Calculated properties

orthorhombic Bi3Au11 (Immm) by DFT-r2SCAN → lightness in the CIE L*a*b* color space 86, color coordinate a* -1, color parameter b* 5, metric chroma C*ab 5
SrRh2Sn2 (I4/mmm) by DFT-r2SCAN → lightness in the CIE L*a*b* color space 73, color coordinate a* 3, color parameter b* 0.00, metric chroma C*ab 3
Ca3N4 (C2/m) by DFT-r2SCAN → lightness in the CIE L*a*b* color space 66, color coordinate a* 5, color parameter b* -1, metric chroma C*ab 5
monoclinic Bi4PtIr (P2/m) by r2SCAN+rVV10 → lightness in the CIE L*a*b* color space 82, color coordinate a* -1, color parameter b* 0.00, metric chroma C*ab 1
rhombohedral RhPdO2 (R-3m) by DFT-r2SCAN → lightness in the CIE L*a*b* color space 66, color coordinate a* 4, color parameter b* 0.00, metric chroma C*ab 4
tetragonal Pt2ErSi2 (I4/mmm) by DFT-r2SCAN → lightness in the CIE L*a*b* color space 76, color coordinate a* -1, color parameter b* 6, metric chroma C*ab 6
tetragonal GaZn4Ba2Si3 (P-4m2) by DFT-r2SCAN → lightness in the CIE L*a*b* color space 75, color coordinate a* 1, color parameter b* -6, metric chroma C*ab 6
orthorhombic Ir2Zr7Te2 (Imm2) by DFT-r2SCAN → lightness in the CIE L*a*b* color space 76, color coordinate a* 0.00, color parameter b* 3, metric chroma C*ab 3
monoclinic RuNiLa2 (P2_1/m) by DFT-r2SCAN → lightness in the CIE L*a*b* color space 82, color coordinate a* 0.00, color parameter b* 2, metric chroma C*ab 2
orthorhombic Al2Ga2Mg3 (Immm) by DFT-r2SCAN → lightness in the CIE L*a*b* color space 92, color coordinate a* 0.00, color parameter b* 0.00, metric chroma C*ab 1
cubic Ir7Dy4Ge6 (Im-3m) by DFT-r2SCAN → lightness in the CIE L*a*b* color space 77, color coordinate a* -5, color parameter b* 1, metric chroma C*ab 5
Pt4Ge3Si (Pm) by DFT-r2SCAN → lightness in the CIE L*a*b* color space 75, color coordinate a* 0.00, color parameter b* -5, metric chroma C*ab 5
tetragonal TiCeGe (I4/mmm) by DFT-r2SCAN → lightness in the CIE L*a*b* color space 74, color coordinate a* 1, color parameter b* 4, metric chroma C*ab 4
monoclinic InY3Te (P2_1/m) by r2SCAN+rVV10 → lightness in the CIE L*a*b* color space 70, color coordinate a* 2, color parameter b* 1, metric chroma C*ab 3
cubic Cr4VHf (F-43m) by DFT-r2SCAN → lightness in the CIE L*a*b* color space 86, color coordinate a* 0.00, color parameter b* 2, metric chroma C*ab 2
tetragonal Cu4Ni2La (I4/mmm) by DFT-r2SCAN → lightness in the CIE L*a*b* color space 78, color coordinate a* 0.00, color parameter b* 3, metric chroma C*ab 3
orthorhombic PtNi5Sc6 (Cmmm) by DFT-r2SCAN → lightness in the CIE L*a*b* color space 65, color coordinate a* 7, color parameter b* -1, metric chroma C*ab 7
Sc5Ni2Pt (I4/mcm) by DFT-r2SCAN → lightness in the CIE L*a*b* color space 75, color coordinate a* 1, color parameter b* 3, metric chroma C*ab 3
trigonal Zn3Cu2Pd4 (P-3m1) by DFT-r2SCAN → lightness in the CIE L*a*b* color space 83, color coordinate a* 1, color parameter b* 6, metric chroma C*ab 6
Sr3Zn2In (P4/mmm) by DFT-r2SCAN → lightness in the CIE L*a*b* color space 83, color coordinate a* -1, color parameter b* 1, metric chroma C*ab 1
HfNi4Ga3 (P4/mmm) by DFT-r2SCAN → lightness in the CIE L*a*b* color space 74, color coordinate a* -3, color parameter b* 1, metric chroma C*ab 3
tetragonal Pd9BaGe2 (I4_1/amd) by DFT-r2SCAN → lightness in the CIE L*a*b* color space 81, color coordinate a* 1, color parameter b* 1, metric chroma C*ab 2
monoclinic InAg2Sr2 (C2/m) by DFT-r2SCAN → lightness in the CIE L*a*b* color space 82, color coordinate a* 3, color parameter b* 0.00, metric chroma C*ab 3
orthorhombic InAu3Ba4 (Pmm2) by DFT-r2SCAN → lightness in the CIE L*a*b* color space 74, color coordinate a* 0.00, color parameter b* 16, metric chroma C*ab 16